compound  symmetry  theory  permittivity at 633 nm (ε1)  permittivity at 633 nm (ε2)
tetragonal Sc3AuZn2 intermetallic  P4/mmm  r2SCAN  -0.10  14
trigonal InSb2Se3  P-3m1  r2SCAN+rVV10  13  17
cubic Gd3Ni6Al2 intermetallic  Im-3m  r2SCAN  -8.3  27
CuAgAuZn2  Cmcm  r2SCAN  -15  7.4